compound; symmetry; system; method; remark; result
the reaction Ir(cyclo[C(CHCH3)CHCHCHCH])(cod)* → Ir(cod)* + cyclo[C(CHCH3)CHCHCHCH]* on Ir(111); -; cod: 1,5-cyclooctadiene; RPBE//rev-vdW-DF2; -; activation barrier from the adsorbed reactant 0.27 eV
AlH3(NMe3) adsorbed on Ru(0001), with a full layer of H in fcc hollows; -; adsorbed as the whole molecule, 0.99 per square nanometre; rev-vdW-DF2; -; shortest bond from adsorbate H to surface Ru 1.68 Å
5-layer stack of WS2 in AbA BcB CaC BcB CbC stacking; -; stacking sequence read from the bottom up, capital letters denote anions; r²SCAN+rVV10; -; "spacing between the facing atomic planes of layers 1 and 2 (from the bottom) 3.129 Å; spacing between the facing atomic planes of layers 2 and 3 (from the bottom) 3.119 Å; spacing between the facing atomic planes of layers 3 and 4 (from the bottom) 3.120 Å; spacing between the facing atomic planes of layers 4 and 5 (from the bottom) 3.138 Å"
Ni₄Au₂Si₇; C2/m; relaxed using the r2SCAN functional, b the shortest axis and a the longest; LAK; -; product ρλ of resistivity and mean free path (constant mean free path, from the conductivity's mean over directions) 25.1 ×10⁻¹⁶ Ω m²
a-InGaZnO₄, surface OH number density = 6.9 per nm²; -; etch step HBr(g) → Br (on 1 Ga) + H (on 1 O) (HBr splitting its H-Br bond, starting over Zn and O), lateral cell area of 1.16 nm²; HSE06-D3(BJ)//r²SCAN+rVV10; "not checked against measurements; one patch of a glass that a learned potential made; the surface is metastable, as it has a lower form"; reaction energy (from the separated reactants to the product) -1.26 eV
Mo(111) with adsorbed MoO((CH₃)₃CN); -; -; rev-vdW-DF2; this method missed its lab check; formation energy (against Mo(s), CH4(g), NH3(g), H2O(g) and H2(g)) -0.64 eV
bulk ZnO (P63mc) in which boron occupies 6.25% of the zinc positions (impurity density 2.6×10²¹ cm⁻³); -; neutral dopants arranged periodically, fixed undoped r2SCAN cell, without spin-orbit interaction; HSE06 on r²SCAN geometries; not checked against measurements; dopant scattering potential for electrons (rms matrix element times cell volume, between states 0.60 Å⁻¹ apart and 1.05 eV from the band edge) 92 eV Å³
NiSi; Pnma; diffusion of interstitial nitrogen, highest saddle point on the [100] migration path, N adjacent to 2 Si and 2 Ni; r2SCAN meta-GGA; rough, from a coarse k-mesh; relaxation volume 10.4 Å³
RuAl; Pm3̄m; (2 1 0) surface plane, outer planes as cut: Al/Ru/Al/Ru at depths of 0.0/0.7/1.3/2.0 Å; rev-vdW-DF2; not checked against measurements; work function 4.48 eV
Pt adatom on a free-standing 1T-PtSe₂ monolayer containing a single top-layer Se vacancy; -; -; HSE06+rVV10 on r²SCAN+rVV10 geometries; the same calculation in r2SCAN+rVV10 missed its lab check; "binding energy (at its deepest site, against the free atom, positive if bound) 5.84 eV; energy relative to the free atom (at the transition state for passing through) -2.89 eV; energy relative to an adatom on the pristine sheet (at its deepest site) -2.66 eV; energy relative to an adatom on the pristine sheet (at the transition state for passing through) 0.29 eV"
gas-phase reaction SiCl3OH → SiCl3O + H; -; -; a collision-limit estimate on CCSD(T)//PBE0-D3(BJ) with Lindemann falloff; not checked against measurements; log10 of an upper bound on the rate constant in s⁻¹ (300 °C, in 100 Pa of N2) -30.5
α-SnO; P4/nmm; interstitial Ti; HSE06 hybrid DFT; "an unsure finite-size correction; a lower state may be missing; less sure for a partly filled d or f shell; a charge may not be stable; this method missed its lab check"; "transition level above valence band (+2/+1) 0.21 eV; transition level below conduction band (+2/+1) 0.14 eV"
Si-Ge bond-breaking step in wet etching of SiGe (modeled by the SiH₂(OH)-GeH₃ cluster) by liquid water; -; +3 explicit H2O, pure H2O, associative; ωB97M-V/SMD//B3LYP-D4; this method missed its lab check; electronic energy of the product complex relative to the separated reactants -112.1 kJ/mol
zinc-blende InAs; F-43m; Al on In's site, with the pure elements as reservoirs; r²SCAN+rVV10 with HSE06 band edges; not checked against measurements; "formation energy with Fermi level in mid gap -0.40 eV; most stable charge with Fermi level in mid gap 0.00 e"
polar orthorhombic (Pca21) ZrO2 with Gd on 6.25% of the cation sites and compensating vacancies on 1.56% of the O sites; -; (001) film at -1% biaxial strain, one quasi-random Zr30Gd2O63 cell; GGA-PBEsol; not checked against measurements; "lattice constant a 5.210 Å; lattice constant b 5.026 Å; lattice constant c 5.147 Å"
a 5-atom Ru cluster on Ti(0001); -; lowest form found, unreacted with the surface; GGA-PBEsol; "the same calculation in r2SCAN+rVV10 missed its lab check; a larger cell may hold a lower, longer shape; the program warned about an electronic state; the slab's magnetism may be an artefact"; "energy per atom relative to the bulk metal -0.12 eV; binding energy per atom against free atoms (positive if bound) 7.89 eV; energy to split into adsorbed clusters of 3 and 2 atoms 0.01 eV"
4H-SiC; -; F_C, 4H polytype, charge 0, spin 1/2, on the quasi-cubic site of C, about Cs symmetry, nucleus: Si with 3 C at 1.83 to 1.85 Å, with the most spin; r²SCAN on HSE06 geometries; -; net spin on the atom (in its Voronoi cell) 0.368 electrons
beta-MoSi2; P6222; Te on Si's site; r2SCAN meta-GGA; may be far off, from a poor partition; Bader charge of the Te atom (defect charge +2) -0.30 e
aqueous cleavage of the Si-O bond of SiF3-OSO2OH (a cluster model of SiO2 in sulfuric acid) by HF2⁻; -; with 3 extra explicit water molecules and 1 M etchant, via an associative route; ωB97M-V/SMD//B3LYP-D4; this method missed its lab check; "electronic energy of the reactant complex relative to the separated reactants -127.6 kJ/mol; electronic energy of the first intermediate relative to the separated reactants (adduct) -183.8 kJ/mol; electronic energy of the second transition state relative to the separated reactants (Si-O forms) -169.7 kJ/mol; electronic energy of the second intermediate relative to the separated reactants (adduct) -196.7 kJ/mol; electronic energy of the third transition state relative to the separated reactants (Si-O breaks and 2 H transfers) -171.8 kJ/mol; electronic energy of the product complex relative to the separated reactants -233.4 kJ/mol"
oxidative addition Rh(CH₂CHCH₂)(CO)₂(g) + H₂O(g) → RhH(CH₂CHCH₂)(OH)(CO)₂(g); -; -; PW6B95-D3(BJ)//ωB97X-D3(BJ); "the same calculation in ωB97M-V missed its lab check on transition metals' reaction enthalpies; a species has a lower, rearranged form"; reaction enthalpy at 298 K 110.2 kJ/mol
Y-doped monoclinic HfO₂ (P21/c) with 6.25% of cation sites doped, charge-compensating O vacancies on 1.56% of O sites and uncompensated O vacancies on a further 1.56%; -; stress-free, Hf₃₀Y₂O₆₂ SQS supercell, one configuration; r²SCAN+rVV10; -; "effective coordination number of Y 6.3; mean bond length of Y 2.234 Å; effective coordination number of Hf 6.5; mean bond length of Hf 2.123 Å; effective coordination number of O 3.4; mean bond length of O 2.129 Å"
(Nd, H) co-doped anatase TiO₂ (1 Nd_Ti + 1 H_i in 8 f.u.); -; most stable of the configurations tested, unstressed; DFT-LDA; "the same calculation in r2SCAN+rVV10 missed its lab check; the rutile cell is partly reconstructed; these methods wrongly put other TiO2 phases below rutile"; energy relative to the rutile phase -57.4 meV per formula unit
the aqueous cleavage of the Si-N bond of Si(NH2)3-N(SiH3)2 (a cluster model of silicon nitride) by HF with H3O⁺; -; 3 further explicit waters, etchant at 1 mol/L, its parts already together, associative path; LC-ωPBE-D3(BJ)/SMD//B3LYP-D4; this method missed its lab check; "Gibbs energy of the fourth intermediate relative to the separated reactants (adduct, 25 °C) -161.9 kJ/mol; Gibbs energy of the fifth transition state relative to the separated reactants (2 H transfers, 25 °C) -87.0 kJ/mol; Gibbs energy of the fifth intermediate relative to the separated reactants (adduct, 25 °C) -100.5 kJ/mol; Gibbs energy of the sixth transition state relative to the separated reactants (Si-N breaks, 25 °C) -85.9 kJ/mol; Gibbs energy of the product complex relative to the separated reactants (25 °C) -188.5 kJ/mol"
zinc-blende InP; -; Re_In; DD-RSH-CAM; a charge may not be stable; highest stable charge 2 e
aqueous-phase [Ni(C₇H₃NO₄)(H₂O)₃]; -; "octahedral, triplet, ligand bound by 2 carboxyl O and 1 ring N; ligand, in any protonation state: dipicolinate"; ωB97M-V/SMD//B3LYP-D4 with no outer waters; -; "Wiberg bond order from Ni to the ligand's ring N 0.24; lowest Wiberg bond order from Ni to the ligand's carboxyl O 0.16; highest Wiberg bond order from Ni to the ligand's carboxyl O 0.17; lowest Wiberg bond order from Ni to water 0.15; highest Wiberg bond order from Ni to water 0.16"
α-cristobalite SiO₂(101) with single silanols (one OH per surface Si) at 4.9 per nm²; -; "reaction O-Hf(C5H5)(NMe2)2* + iPrOH → O-Hf(C5H5)(NMe2)(OiPr)* + HNMe2 (co-reactant's ligand exchange; following O-H* + HfCp(NMe2)3 → O-Hf(C5H5)(NMe2)2* + HNMe2; the grafted Hf is bonded to one O of the surface), 1.63 nm² slab cell"; r²SCAN+rVV10; "this method missed its lab check on barriers; a higher saddle may lie on the way; a lower path may exist"; "activation barrier (from the adsorbed state) 0.86 eV; transition-state energy (relative to the separated reactants) -0.09 eV"
the gas-phase ligand exchange Rh(C2H4)2(acac) + AlH3 → RhH(C2H4)2 + AlH2(acac); -; acac: acetylacetonate; PW6B95-D3(BJ)//ωB97X-D3(BJ); not checked against measurements; transition-state enthalpy at 298 K (relative to the separated reactants, singlet path, step 2 of 2) -156.6 kJ/mol
single-atom Zr on a free-standing graphene monolayer with a C divacancy; -; -; RPBE on r²SCAN+rVV10 geometries; "not checked against measurements; leaving the opening costs more"; barrier to pass through the sheet from where it lands 2.20 eV
monoclinic (P21/c) Hf0.5Zr0.5O2 with N on 3.12% of the anion sites and compensating vacancies on 1.56% of the O sites; -; clamped to the polar phase's (001) plane at 0% biaxial strain, in its own lowest orientation, one quasi-random Hf16Zr16O61N2 cell; r²SCAN+rVV10; not checked against measurements; "mean static permittivity (at fixed strain) 18.4; static permittivity normal to the film (at fixed strain, with its long axis along the film's normal and its twofold axis in the film's plane) 15.9; mean optical permittivity 4.83; lowest principal static permittivity (at fixed strain) 15.5; middle principal static permittivity (at fixed strain) 19.7; highest principal static permittivity (at fixed strain) 20.0"
non-crystalline Ta₂O₅ with 4.7 surface OH groups per square nanometer; -; "reaction O-[C3H9Si]* + HfCl4 → O-HfCl3* + [C3H9Si]Cl at a full inhibitor layer of (dimethylamino)trimethylsilane (bound by SiMe3(NMe2) + H* → SiC3H9* + C2H7N; 3.9 per nm²), 10 Pa gas pressure, 1.27 nm² cell"; transition-state theory on ωB97M-V//r²SCAN+rVV10; "not checked against measurements; a higher saddle may lie on the way; one patch of a glass that a learned potential made; the slab has a lower form; with estimated vibrations"; "Arrhenius activation energy of the reaction from the adsorbed state (250 °C) 2.43 eV; log10 of the rate constant of the reaction from the adsorbed state in s⁻¹ (250 °C) -11.3; log10 of the reverse rate constant in s⁻¹ (250 °C) -2.1; log10 of the reaction probability per collision (250 °C) -24.3"
aqueous C₃H₅O₃⁻ ion; -; "singlet, protonated at alcohol O; ligand, in any protonation state: L-lactate"; B3LYP-D4/C-PCM with 12 explicit outer waters; -; "mean number of hydrogen bonds donated to the outer waters 0.7; mean number of hydrogen bonds accepted from the outer waters 5.7"
monoclinic HfO₂; -; Moᵢ, total magnetic moment 0 μB for q = +6 and 1 μB for q = +5; HISS; "an unsure charge correction; such values missed their lab check"; vertical emission energy if radiative (electron capture at charge +6) 5.07 eV